Simulation summary

[r2SCAN+rVV10] freestanding (111)-oriented nonpolar Pbcn Hf0.5Zr0.5O2 thin film with a thickness of 5 cation layers, Miller indices referred to a 4.9 × 5.7 × 5.2 Å cell, alternating Hf and Zr planes, 2 O replaced by NH per 48 Å² cell on each surface (remark: not checked against measurements; it may have no barrier to the lower form; sensitive to the arrangement of H; only metastable): mean bond length of O bound to 3 cations (at the face with the higher vacuum level) = 2.13 Å, mean Bader charge of O bound to 3 cations (at the face with the higher vacuum level) = -1.35 e
[r2SCAN+rVV10] free-standing wurtzite (P6_3mc) ZnO(0001) slab with 6 cation layers, 2×2 lateral cell of 36 Å², positive face decorated with NH2⁻ and negative face with H⁺, 4 per face per cell (remark: not checked against measurements): mean bond length of O bound to 3 cations (at the polarization's negative face) = 1.97 Å, mean Bader charge of O bound to 3 cations (at the polarization's negative face) = -1.26 e, mean bond length of OH bound to 3 cations (at the polarization's negative face) = 2.10 Å, mean Bader charge of OH bound to 3 cations (at the polarization's negative face) = -0.66 e, mean Bader charge of H2O bound to no cations (at the polarization's negative face) = -0.04 e